DFT results

Crystal & Symmetry & System & Functional & Remark & Result \\
\hline
PtCuAl (110) surface & F-43m & film thickness 4.1 Å & vdW-DF-cx & - & theoretical band gap 0.00 eV \\
Hf6PtSe2 & P-62m & - & r²SCAN+SOC & - & density of states within about 0.2 eV of the Fermi level 0.452 states/eV per atom \\
VPd5Au2 (100) surface & I4/mmm & film thickness 5.9 Å & HSE06 & - & magnetic moment 0.22 μB per atom \\
Cr4VTe8 & P-3m1 & bismuth atom occupying a tellurium lattice site (Bi_Te) (3-fold site), sublattice concentration 1/16 & PBEsol & doubtful & net spin moment of the cell 25.03 μB \\
Zr4V4RuNi3 & Amm2 & neutral H interstitial, 36-atom cell & r²SCAN+rVV10 & - & density of states within about 0.4 eV of the Fermi level 0.984 states/eV per atom \\
CaOBr & - & Cl substituting for Br in a sheet, 1 in 8 & HSE06 & - & substitution energy -0.47 eV \\
Zn2Pt16Si9 & Cm & middle impurity pair & r2SCAN & - & density of states within about 0.4 eV of the Fermi level 0.240 states/eV per atom \\
YAgSnTe3 (010) surface & P21/m & film thickness 8.5 Å & HSE06 & - & theoretical smallest direct gap 1.346 eV \\
PtIn2 & Fm-3m & aluminum atom occupying a platinum lattice site (Al_Pt), sublattice concentration 1/8 & optB88-vdW & doubtful: it includes the strain energy of another functional's geometry & substitution energy 1.65 eV \\
Pd2NiTe6 & C2/m & - & PBEsol & - & volume 25.1 Å³ per atom \\
Zr2Ir2NiCuAl2 & P-4m2 & - & PBEsol & - & density of states within about 0.4 eV of the Fermi level 0.635 states/eV per atom \\
Ba2CaS3 (010) surface & Immm & film thickness 12.3 Å & HSE06 & - & surface energy 0.31 J/m² \\